Computed values

## ScAg2Sb in P4/mmm, Nb substituting for Sc, 1 in 8
MACE-MPA-0 (machine-learned potential) results
substitution energy: 1.82 eV

## triclinic Hf2Ta3Mo3C8 in P1, No. 1
HSEsol results
mean density of states in a window of roughly ±0.4 eV centred on EF: 0.216 states/eV per atom

## monoclinic Pd5Zn6(110) surface in C2/m, No. 12, slab thickness = 10.5 Å
DFT (r2SCAN) results
mean density of states in a window of roughly ±0.2 eV centred on EF: 0.310 states/eV per atom

## monoclinic Fe4B3(001) surface in C2/c, No. 15, slab thickness = 11.1 Å
DFT-PBEsol results
magnetization M: 0.91 μ_B/atom